DFT results

| formula | symmetry | case | observed | method | remark | result |
|---|---|---|---|---|---|---|
| GaN with 33.3% cation-site In doping in the layered-hexagonal (h-BN-type) phase, layers held planar | - | zero pressure, one Ga32In16N48 SQS | - | DFT (PBEsol) | not checked against measurements | lattice constant a 3.441 Å; lattice constant c 4.847 Å |
| rutile TiO2 supercell (8 formula units) with 1 Si substituting for Ti | - | (101) epilayer on IrO2 with no strain relaxation, P-1 structure, axes of the rutile prototype | - | r2SCAN+rVV10 | not checked against measurements | lattice constant a 4.602 Å; lattice constant b 4.474 Å; lattice constant c 2.924 Å; volume per formula unit 30.10 Å³; largest deviation of a cell angle from 90° 0.5 degrees |
| periodic anatase TiO2/GeO2 (100) heterostructure | - | 1 and 1 cation planes in turn, stress-free, space group P21/m, the ideal anatase cell's axes | - | DFT (PBEsol) | not checked against measurements | lattice constant a 3.692 Å; lattice constant b 3.739 Å; lattice constant c 9.543 Å; volume per formula unit 32.93 Å³; largest deviation of a cell angle from 90° 0.9 degrees |
| rutile-structured TiO2 with Ti-site co-substitution of 1 B and 1 Ta per 8-f.u. supercell | - | lowest-energy configuration found, relaxed to zero stress, space group P1, parent rutile axes with a ≤ b | - | DFT (PBEsol) | not checked against measurements | lattice constant a 4.612 Å; lattice constant b 4.712 Å; lattice constant c 2.912 Å; volume per formula unit 31.64 Å³; largest deviation of a cell angle from 90° 0.6 degrees |
| zinc blende Al0.83Sc0.17N with Gd on 8.33% of the cation sites | - | stress-free, one quasi-random Al36Sc8Gd4N48 cell | - | DFT-LDA | not checked against measurements | lattice constant a 4.492 Å |
| polar orthorhombic (Pca21) ZrO2 with Al on 6.25% of the cation sites, Ce on 3.12% of the cation sites and compensating vacancies on 1.56% of the O sites | - | stress-free, one quasi-random Zr29Al2CeO63 cell | - | DFT-LDA | not checked against measurements | lattice constant a 5.201 Å; lattice constant b 5.013 Å; lattice constant c 5.021 Å |
| Hf0.5Zr0.5O2, polar orthorhombic phase (Pca21) | - | (111) film, -2% biaxial strain, one Hf16Zr16O64 SQS | - | r2SCAN+rVV10 | not checked against measurements | lattice constant a 5.201 Å; lattice constant b 5.006 Å; lattice constant c 5.031 Å |
| perovskite SrTiO3 | - | (110) film at +0.5% biaxial strain, space group P1, pseudocubic axes a ≤ b | - | r2SCAN+rVV10 | not checked against measurements; its symmetry isn't settled | lattice constant a 3.899 Å; lattice constant b 3.903 Å; lattice constant c 3.917 Å; volume per formula unit 59.60 Å³; mean bond angle at the anions that join octahedra 172.8 degrees; largest deviation of a cell angle from 90° 0.5 degrees |
| AlN with 16.7% cation-site B doping in the layered-hexagonal (h-BN-type) phase, layers held planar | - | -1% biaxial strain relative to the wurtzite phase's (0001) plane, one Al40B8N48 SQS cell | - | r2SCAN meta-GGA | not checked against measurements | lattice constant a 2.991 Å; lattice constant c 4.961 Å |
| wurtzite ZnO doped with 8.33% Ca on the cation sites | - | (0001) film, -3% biaxial strain, one Zn44Ca4O48 SQS | - | r2SCAN+rVV10 | not checked against measurements | lattice constant a 3.173 Å; lattice constant c 5.387 Å |
| ZrTi2Ni9 | R-3m, no. 166 | - | - | r2SCAN meta-GGA | - | lattice constant a (hexagonal axes) 5.124 Å; lattice constant c (hexagonal axes) 18.796 Å |
| 4H-SiC | - | 4H | a = 3.08 Å (4H, may contain about 1 at% Al, X-ray diffraction) | HSE06 (as a correction to r2SCAN forces) | - | lattice constant a 3.069 Å; lattice constant c 10.048 Å |